compound; space group; case; theory; remark; result; measured
AgTi4; R-3m; on the lattice of AgAl4; rev-vdW-DF2; -; calculated band gap E_g 0.0 eV; -
orthorhombic Ag2NiCuAl6 intermetallic; No. 38; -; HSE; -; calculated band gap E_g 0.0 eV; -
tetragonal K2MoOCl5; No. 107; -3% uniaxial strain along [100], other dimensions held; GGA-PBEsol; -; "hole conductivity effective mass (directional harmonic mean) 1.855 m0; largest local magnetic moment (spin contribution) 0.805 μ_B; energy relative to the unstrained structure 2.340 meV atom⁻¹; axial stress under uniaxial loading (tensile positive) -0.922 GPa"; -
trigonal Cd2Hg4S5Se; No. 156; -; PET-OMat-S (machine-learned potential); -; bulk modulus B 48 GPa; -
trigonal calcium yttrium selenide Ca2YSe3; No. 164; -; GGA-PBEsol; -; formation energy -2.0 eV atom⁻¹; -
tetragonal Sc2FeTl4Sn2 intermetallic; No. 139; -; MACE-MPA-0 (machine-learned potential); -; average volume per atom 25 Å³/atom; -
In2AlPAs2; P3m1; -; r²SCAN; -; m_e* 0.07 m0; -
Ti3S4Te2; P-3m1; -1.5% biaxial strain in the (0001) plane; HSE06+D3(BJ); -; electronic DOS in a window of about ±0.2 eV centered on the Fermi energy 0.235 states/eV per atom; -
trigonal zinc nitride Zn3N2; No. 164; -; HSE; doubtful; calculated band gap E_g 0.6 eV; Zn3N2 (Ia-3): optical gap = 1.52 eV (film, direct transition assumed, optical absorption)
LiAgAlGaS4; I-4; -; HSE; -; formation energy -1.0 eV atom⁻¹; -
monoclinic Pb7SnS6Se2; No. 12; -1% biaxial strain in the (100) plane; r²SCAN; -; "energy relative to the unstrained structure 1.461 meV atom⁻¹; average in-plane stress (σ_xx + σ_yy)/2 (tensile > 0) -0.835 GPa"; -
trigonal AgCu3Al6 intermetallic; No. 156; -; WC; doubtful: it includes the strain energy of another functional's geometry; formation energy -0.1 eV atom⁻¹; -
orthorhombic MgCd3Ga5 intermetallic; No. 42; +2.4% shear strain between [100] and [001]; r²SCAN+D3(BJ); -; electronic DOS in a window of about ±0.2 eV centered on the Fermi energy 0.346 states/eV per atom; -
hexagonal ZrPo; No. 194; +1.5% uniaxial strain along [1-100]; GGA-PBEsol; -; lowest zone-center optical phonon frequency (negative if imaginary) 92.58 cm⁻¹; -
monoclinic Pt4NiCu5 intermetallic; No. 12; -; LDA; -; "electronic DOS in a window of about ±0.2 eV centered on the Fermi energy 0.993 states/eV per atom; largest local magnetic moment (spin contribution) 0.005 μ_B"; -
tetragonal LiAgGeN2; No. 115; -; LDA; -; lowest zone-center optical phonon frequency (negative if imaginary) 41.66 cm⁻¹; -